DFT results

Q: What does r2SCAN meta-GGA give for CaTm2S4 (Pnma) (at 300 K)?
A: The median speed (heat carriers along the best direction) is 1.7 km/s and the median lifetime (heat carriers along the best direction) is 9.2 ps.